First-principles data

Q: What does r2SCAN+rVV10 give for Sr6RhIr (C2/m, No. 12)?
A: The avg. Bader charge (Sr) is 0.93 e, the avg. Bader charge (Rh) is -2.73 e and the avg. Bader charge (Ir) is -2.86 e.

Q: What does DFT-HSE06 give for InTi2Br8 (C2/m, No. 12)?
A: The largest absolute integrated magnetization in any Ti atomic sphere is 0.72 Bohr magnetons and the largest absolute integrated magnetization in any In atomic sphere is 0.22 Bohr magnetons.

Q: What does DFT-r2SCAN give for NpRhIr2B2 (Cmmm, No. 65)?
A: The imaginary part of the interband dielectric function at 3 eV is 16 and the imaginary part of the interband dielectric function at 5 eV is 8.9.

Task: estimate the DFT-r2SCAN result for CeFe2Al10 (Cmcm, No. 63).
Answer: average atomic basin volume of cerium from Bader analysis 20.3 Å^3, average atomic basin volume of iron from Bader analysis 24.7 Å^3 and average atomic basin volume of aluminum from Bader analysis 13.3 Å^3

Q: What does r2SCAN+rVV10 give for Cu2MnSiTe4 (I-42m, No. 121)?
A: The closest Cu–Te contact distance is 2.55 angstrom, the closest Si–Te contact distance is 2.55 angstrom and the closest Mn–Te contact distance is 2.73 angstrom.

Task: estimate the DFT-r2SCAN result for Sc2RhAu (P4/mmm).
Answer: (ρλ)_max (worst transport axis) 10.1 ×10⁻¹⁶ Ω m²

Task: estimate the r2SCAN+rVV10 result for ordered NbSe1.5S0.5 (P3m1, No. 156).
Answer: Nb 4d orbital occupancy per atom 4.0, Se 4p orbital occupancy per atom 4.3, band center ε_4p − EF of occupied Se states -2.97 eV, S 3p orbital occupancy per atom 4.4 and band center ε_3p − EF of occupied S states -3.45 eV

Q: What does DFT-r2SCAN give for TlMnUS3 (Cmcm, No. 63)?
A: The largest spin magnetic moment in an atom-centered sphere is 3.88 Bohr magnetons and the total energy of the lowest non-AM ordering minus that of the lowest AM ordering is -56 meV per magnetic atom.

Task: estimate the DFT-r2SCAN result for LaCrN2 (Cmce).
Answer: La 5d orbital occupancy per atom 1.5, band center ε_5d − EF of occupied La states -3.62 eV, La 4f orbital occupancy per atom 0.2, band center ε_4f − EF of occupied La states -2.72 eV, Cr 3d orbital occupancy per atom 4.5 and band center ε_3d − EF of occupied Cr states -2.91 eV

Q: What does DFT-HSE06 give for Na3Cr3USe8 (R-3m, No. 166)?
A: The calculated min. direct gap is 1.55 eV.

Task: estimate the r2SCAN+rVV10 result for Cs2Ag2Se3 (C2/c, No. 15).
Answer: convex hull distance ΔE_hull 58 meV per atom, cohesive energy per atom 3.00 eV atom⁻¹ and calculated density 5.47 g/cm^3

Q: What does r2SCAN+U give for Ca2GdMoO6 (P21/c, No. 14)?
A: The volume magnetization μ0M is 0.71 T.